Compound & Symmetry & System & Method & Result & experiment \\
\hline
SrNb2O4 & No. 57 & - & r2SCAN & lattice thermal conductivity in its best direction at 300 K by the Boltzmann equation in r2SCAN 28.88 W/(m K) & - \\
B-vanadium pentoxide & - & temperature: 300 & r2SCAN+rVV10 & lattice thermal conductivity in its best direction at 300 K by the Boltzmann equation in r2SCAN 10.23 W/(m K); mean lattice thermal conductivity with one isotope of each element at 300 K by the Boltzmann equation in r2SCAN 7.83 W/(m K); share of the heat-carrying phonons' scattering that is by four-phonon collisions at 300 K by the Boltzmann equation in r2SCAN 5.0 %; free path beyond which half of the heat is carried at 300 K by the Boltzmann equation in r2SCAN 19.3 nm; lattice thermal conductivity along a at 300 K by the Boltzmann equation in r2SCAN 9.83 W/(m K); lattice thermal conductivity along b at 300 K by the Boltzmann equation in r2SCAN 7.39 W/(m K) & V2O5 (Pmmn): thermal conductivity = 4.4 W/(m K) (298 K) \\
PdAsSe & No. 60 & temperature: 300 & r2SCAN+rVV10 & lattice thermal conductivity in its best direction at 300 K by the Boltzmann equation in r2SCAN 17.79 W/(m K); mean lattice thermal conductivity with one isotope of each element at 300 K by the Boltzmann equation in r2SCAN 11.64 W/(m K); share of the heat-carrying phonons' scattering that is by four-phonon collisions at 300 K by the Boltzmann equation in r2SCAN 9.6 %; free path beyond which half of the heat is carried at 300 K by the Boltzmann equation in r2SCAN 97.6 nm; lattice thermal conductivity along a at 300 K by the Boltzmann equation in r2SCAN 1.94 W/(m K); lattice thermal conductivity along b at 300 K by the Boltzmann equation in r2SCAN 14.14 W/(m K) & - \\
Ba4GeSb4 & No. 218 & temperature: 300 & r2SCAN+rVV10 & lattice thermal conductivity in its best direction at 300 K by the Boltzmann equation in r2SCAN 1.29 W/(m K); mean lattice thermal conductivity with one isotope of each element at 300 K by the Boltzmann equation in r2SCAN 1.30 W/(m K); share of the heat-carrying phonons' scattering that is by four-phonon collisions at 300 K by the Boltzmann equation in r2SCAN 3.6 %; free path beyond which half of the heat is carried at 300 K by the Boltzmann equation in r2SCAN 32.8 nm; lattice thermal conductivity along a at 300 K by the Boltzmann equation in r2SCAN 1.29 W/(m K); lattice thermal conductivity along b at 300 K by the Boltzmann equation in r2SCAN 1.29 W/(m K) & - \\